First-principles data

Calculations on Y2Ir2Ag (Immm, no. 71) with DFT (r2SCAN) yield an unscreened free-carrier plasma energy ħω_p of 4.11 eV, a minimum unscreened plasma energy over polarizations of 3.73 eV, a lowest plasmon energy of 12.79 eV, a plasmonic quality factor −ε_1/ε_2 at 633 nm of 0.00, a solar absorptance α_s (opaque) of 47 % and a daylight transmission at 10 nm thickness of 30 %. Calculations on LiCuAu2 (P4/mmm, no. 123) with DFT (r2SCAN) yield an unscreened free-carrier plasma energy ħω_p of 7.48 eV, a minimum unscreened plasma energy over polarizations of 6.36 eV, a plasmonic quality factor −ε_1/ε_2 at 633 nm of 2.1, a solar absorptance α_s (opaque) of 20 %, a daylight transmission at 10 nm thickness of 44 % and a spectral width of the hyperbolic regime of 0.00 eV. With DFT (r2SCAN), we obtain for Mg6Pd2Cu (P-3m1, no. 164) an unscreened free-carrier plasma energy ħω_p of 7.10 eV, a minimum unscreened plasma energy over polarizations of 6.62 eV, a lowest plasmon energy of 12.17 eV, a plasmonic quality factor −ε_1/ε_2 at 633 nm of 0.59, a solar absorptance α_s (opaque) of 24 % and a daylight transmission at 10 nm thickness of 28 %. With DFT (r2SCAN), we obtain for Ba4MgAg (P4/mmm, no. 123) an unscreened free-carrier plasma energy ħω_p of 2.45 eV, a minimum unscreened plasma energy over polarizations of 1.18 eV, a lowest plasmon energy of 7.48 eV, a plasmonic quality factor −ε_1/ε_2 at 633 nm of 0.42, a solar absorptance α_s (opaque) of 47 % and a daylight transmission at 10 nm thickness of 50 %. Calculations on Ba2Pt4Ga3Ge (P-4m2, no. 115) with DFT (r2SCAN) yield an unscreened free-carrier plasma energy ħω_p of 4.17 eV, a minimum unscreened plasma energy over polarizations of 2.06 eV, a lowest plasmon energy of 12.04 eV, a plasmonic quality factor −ε_1/ε_2 at 633 nm of 0.66, a solar absorptance α_s (opaque) of 36 % and a daylight transmission at 10 nm thickness of 35 %. Calculations on Ti2MoGe (P4/mmm, no. 123) with DFT (r2SCAN) yield an unscreened free-carrier plasma energy ħω_p of 3.61 eV, a minimum unscreened plasma energy over polarizations of 3.44 eV, a lowest plasmon energy of 16.28 eV, a solar absorptance α_s (opaque) of 43 %, a daylight transmission at 10 nm thickness of 15 % and a spectral width of the hyperbolic regime of 0.00 eV. Calculations on Sc2Ni3Si2 (Pbam, no. 55) with DFT (r2SCAN) yield an unscreened free-carrier plasma energy ħω_p of 2.34 eV, a minimum unscreened plasma energy over polarizations of 1.71 eV, a lowest plasmon energy of 17.49 eV, a solar absorptance α_s (opaque) of 46 %, a daylight transmission at 10 nm thickness of 23 % and a spectral width of the hyperbolic regime of 0.04 eV. With DFT (r2SCAN), we obtain for Sc6NiRu5 (Immm, no. 71) an unscreened free-carrier plasma energy ħω_p of 5.95 eV, a minimum unscreened plasma energy over polarizations of 5.58 eV, a lowest plasmon energy of 11.12 eV, a solar absorptance α_s (opaque) of 42 %, a daylight transmission at 10 nm thickness of 35 % and a spectral width of the hyperbolic regime of 0.00 eV. With DFT (r2SCAN), we obtain for MgRuZn (Imma, no. 74) an unscreened free-carrier plasma energy ħω_p of 5.25 eV, a minimum unscreened plasma energy over polarizations of 4.68 eV, a lowest plasmon energy of 15.98 eV, a solar absorptance α_s (opaque) of 40 %, a daylight transmission at 10 nm thickness of 23 % and a spectral width of the hyperbolic regime of 0.00 eV. Calculations on Zr3Zn4Ga2 (C2/m, no. 12) with DFT (r2SCAN) yield an unscreened free-carrier plasma energy ħω_p of 3.72 eV, a minimum unscreened plasma energy over polarizations of 3.08 eV, a lowest plasmon energy of 15.62 eV, a solar absorptance α_s (opaque) of 50 %, a daylight transmission at 10 nm thickness of 27 % and a spectral width of the hyperbolic regime of 0.00 eV. Calculations on LaY4Te5 (Immm, no. 71) with r2SCAN+rVV10 yield an unscreened free-carrier plasma energy ħω_p of 5.25 eV, a minimum unscreened plasma energy over polarizations of 5.07 eV, a lowest plasmon energy of 15.69 eV, a plasmonic quality factor −ε_1/ε_2 at 633 nm of 0.56, a solar absorptance α_s (opaque) of 44 % and a daylight transmission at 10 nm thickness of 75 %. With DFT (r2SCAN), we obtain for HfTi2GaC (P4/mmm, no. 123) an unscreened free-carrier plasma energy ħω_p of 3.11 eV, a lowest plasmon energy of 17.75 eV, a solar absorptance α_s (opaque) of 52 %, a daylight transmission at 10 nm thickness of 20 %, a spectral width of the hyperbolic regime of 0.00 eV and a mean interband ε″ (800–2500 nm) of 18.